Computed values

| Crystal | Symmetry | Theory | Result |
|---|---|---|---|
| CdSnSbP | I212121 | r2SCAN+rVV10 | Cd 4d PDOS per atom integrated over occupied states 10; barycentre of the filled part of the Cd 4d band referenced to the valence band edge Ev -8.75 eV; Sn 5s PDOS per atom integrated over occupied states 1.3; barycentre of the filled part of the Sn 5s band referenced to the valence band edge Ev -8.22 eV; Sn 5p PDOS per atom integrated over occupied states 2.3; Sb 5s PDOS per atom integrated over occupied states 1.7 |
| PbIn2NpBr8 | P2/m | r2SCAN+U | Np 6d PDOS per atom integrated over occupied states 2.2; Np 5f PDOS per atom integrated over occupied states 3.9; barycentre of the filled part of the Np 5f band referenced to the valence band edge Ev -2.27 eV; Br 4p PDOS per atom integrated over occupied states 5.3; barycentre of the filled part of the Br 4p band referenced to the valence band edge Ev -2.61 eV |
| SnGeO3 | R-3 | r2SCAN+rVV10 | Ge 4p PDOS per atom integrated over occupied states 0.9; barycentre of the filled part of the Ge 4p band referenced to the valence band edge Ev -6.13 eV; O 2p PDOS per atom integrated over occupied states 5.0; barycentre of the filled part of the O 2p band referenced to the valence band edge Ev -4.45 eV |
| C16H10N4O2 | P-1 | r2SCAN+rVV10 | C 2p PDOS per atom integrated over occupied states 2.7; barycentre of the filled part of the C 2p band referenced to the valence band edge Ev -4.71 eV; H 1s PDOS per atom integrated over occupied states 0.7; barycentre of the filled part of the H 1s band referenced to the valence band edge Ev -5.68 eV; O 2p PDOS per atom integrated over occupied states 4.6; barycentre of the filled part of the O 2p band referenced to the valence band edge Ev -3.71 eV |
| Ba2Pt3Ga5 | Ibam | r2SCAN meta-GGA | Ba 5p PDOS per atom integrated over occupied states 5.9; Ba 5p-band center vs. EF (occupied states) -13.19 eV; Pt 5d PDOS per atom integrated over occupied states 9.1; Pt 5d-band center vs. EF (occupied states) -3.30 eV; Ga 4s PDOS per atom integrated over occupied states 1.3; Ga 4s-band center vs. EF (occupied states) -6.24 eV |
| C12H14CoN4O6 | P-1 | r2SCAN+rVV10 | Co 3d PDOS per atom integrated over occupied states 7.2; barycentre of the filled part of the Co 3d band referenced to the valence band edge Ev -1.84 eV; C 2p PDOS per atom integrated over occupied states 2.4; barycentre of the filled part of the C 2p band referenced to the valence band edge Ev -6.08 eV; O 2p PDOS per atom integrated over occupied states 4.8; barycentre of the filled part of the O 2p band referenced to the valence band edge Ev -4.63 eV |
| CuCo2(AsO4)2 | P-1 | r2SCAN+U | As 4p PDOS per atom integrated over occupied states 1.2; barycentre of the filled part of the As 4p band referenced to the valence band edge Ev -5.56 eV; O 2p PDOS per atom integrated over occupied states 5.1; barycentre of the filled part of the O 2p band referenced to the valence band edge Ev -3.38 eV |
| C12H16Cs2N12O16Zn | C2/m | r2SCAN+rVV10 | Cs 5p PDOS per atom integrated over occupied states 6.0; barycentre of the filled part of the Cs 5p band referenced to the valence band edge Ev -5.12 eV; Zn 3d PDOS per atom integrated over occupied states 10; barycentre of the filled part of the Zn 3d band referenced to the valence band edge Ev -3.51 eV; C 2p PDOS per atom integrated over occupied states 1.8; barycentre of the filled part of the C 2p band referenced to the valence band edge Ev -6.34 eV |
| C7H3OClF2 | P-1 | r2SCAN+rVV10 | C 2p PDOS per atom integrated over occupied states 2.6; barycentre of the filled part of the C 2p band referenced to the valence band edge Ev -5.01 eV; H 1s PDOS per atom integrated over occupied states 0.7; barycentre of the filled part of the H 1s band referenced to the valence band edge Ev -5.47 eV; O 2p PDOS per atom integrated over occupied states 4.5; barycentre of the filled part of the O 2p band referenced to the valence band edge Ev -3.85 eV |
| C2H4AlCl4Cu | Pna21 | r2SCAN+rVV10 | Cl 3p PDOS per atom integrated over occupied states 5.5; barycentre of the filled part of the Cl 3p band referenced to the valence band edge Ev -3.01 eV |
| Sc2Cr2O7 | C2/m | r2SCAN+U | Sc 3d PDOS per atom integrated over occupied states 1.1; barycentre of the filled part of the Sc 3d band referenced to the valence band edge Ev -3.90 eV; Cr 3d PDOS per atom integrated over occupied states 3.9; barycentre of the filled part of the Cr 3d band referenced to the valence band edge Ev -3.36 eV; O 2p PDOS per atom integrated over occupied states 4.9; barycentre of the filled part of the O 2p band referenced to the valence band edge Ev -3.47 eV |
| AcFe3(BO3)4 | R32 | r2SCAN+U | Fe 3d PDOS per atom integrated over occupied states 5.6; barycentre of the filled part of the Fe 3d band referenced to the valence band edge Ev -5.98 eV; Ac 6d PDOS per atom integrated over occupied states 1.0; barycentre of the filled part of the Ac 6d band referenced to the valence band edge Ev -3.50 eV; Ac 5f PDOS per atom integrated over occupied states 0.4; barycentre of the filled part of the Ac 5f band referenced to the valence band edge Ev -3.08 eV |
| OsC3O3I2 | C2/m | r2SCAN+rVV10 | I 5p PDOS per atom integrated over occupied states 5.3; barycentre of the filled part of the I 5p band referenced to the valence band edge Ev -1.49 eV |
| Hf3Pd3Sb4 | I-43d | r2SCAN meta-GGA | Hf 5d PDOS per atom integrated over occupied states 2.9; barycentre of the filled part of the Hf 5d band referenced to the valence band edge Ev -2.31 eV; Pd 4d PDOS per atom integrated over occupied states 9.2; barycentre of the filled part of the Pd 4d band referenced to the valence band edge Ev -3.92 eV; Sb 5s PDOS per atom integrated over occupied states 1.6; barycentre of the filled part of the Sb 5s band referenced to the valence band edge Ev -9.47 eV |
| ordered Ba1.5Ca0.5PCl | Cm | r2SCAN+rVV10 | Ba 5p PDOS per atom integrated over occupied states 6.0; barycentre of the filled part of the Ba 5p band referenced to the valence band edge Ev -12.70 eV; P 3p PDOS per atom integrated over occupied states 5.0; barycentre of the filled part of the P 3p band referenced to the valence band edge Ev -0.42 eV; Cl 3p PDOS per atom integrated over occupied states 5.8; barycentre of the filled part of the Cl 3p band referenced to the valence band edge Ev -4.56 eV |
| RhIr3ZnB3 | Pmmm | r2SCAN meta-GGA | B 2p PDOS per atom integrated over occupied states 2.4; B 2p-band center vs. EF (occupied states) -5.28 eV |
| Gd2Zr2O5Se2 | I4/mmm | r2SCAN meta-GGA | O 2p PDOS per atom integrated over occupied states 4.9; barycentre of the filled part of the O 2p band referenced to the valence band edge Ev -4.27 eV; Se 4p PDOS per atom integrated over occupied states 4.7; barycentre of the filled part of the Se 4p band referenced to the valence band edge Ev -1.76 eV |
| ZrZn2Ge2 | Cmcm | r2SCAN meta-GGA | Zr 4d PDOS per atom integrated over occupied states 3.3; Zr 4d-band center vs. EF (occupied states) -2.90 eV; Zn 3d PDOS per atom integrated over occupied states 10; Zn 3d-band center vs. EF (occupied states) -8.44 eV; Ge 4s PDOS per atom integrated over occupied states 1.4; Ge 4s-band center vs. EF (occupied states) -9.16 eV |
| Ag6Au2Zn | C2/m | r2SCAN meta-GGA | Ag 4d PDOS per atom integrated over occupied states 9.9; Ag 4d-band center vs. EF (occupied states) -4.74 eV; Au 5d PDOS per atom integrated over occupied states 9.8; Au 5d-band center vs. EF (occupied states) -4.59 eV; Zn 3d PDOS per atom integrated over occupied states 10; Zn 3d-band center vs. EF (occupied states) -7.78 eV |
| GaAlSb2 | R3m | r2SCAN+rVV10 | Ga 4s PDOS per atom integrated over occupied states 1.1; barycentre of the filled part of the Ga 4s band referenced to the valence band edge Ev -6.85 eV; Ga 4p PDOS per atom integrated over occupied states 2.0; Al 3p PDOS per atom integrated over occupied states 1.9; Sb 5s PDOS per atom integrated over occupied states 1.4; barycentre of the filled part of the Sb 5s band referenced to the valence band edge Ev -9.57 eV |
| Y4MnOS6 | P63mc | r2SCAN meta-GGA | S 3p PDOS per atom integrated over occupied states 4.8; barycentre of the filled part of the S 3p band referenced to the valence band edge Ev -2.51 eV |
| Zr3Ni4Al2 | C2/m | r2SCAN meta-GGA | Zr 4d PDOS per atom integrated over occupied states 3.1; Zr 4d-band center vs. EF (occupied states) -2.34 eV; Ni 3d PDOS per atom integrated over occupied states 8.8; Ni 3d-band center vs. EF (occupied states) -2.39 eV; Al 3p PDOS per atom integrated over occupied states 2.5; Al 3p-band center vs. EF (occupied states) -3.13 eV |
| CoGaGe2 | Cmcm | r2SCAN meta-GGA | Ge 4s PDOS per atom integrated over occupied states 1.4; Ge 4s-band center vs. EF (occupied states) -8.89 eV; Ge 4p PDOS per atom integrated over occupied states 2.7; Ge 4p-band center vs. EF (occupied states) -4.76 eV |
| Ba2AuZrTe5 | Cmc21 | r2SCAN+rVV10 | Te 5s PDOS per atom integrated over occupied states 1.8; Te 5s-band center vs. EF (occupied states) -10.64 eV; Te 5p PDOS per atom integrated over occupied states 4.8; Te 5p-band center vs. EF (occupied states) -2.10 eV |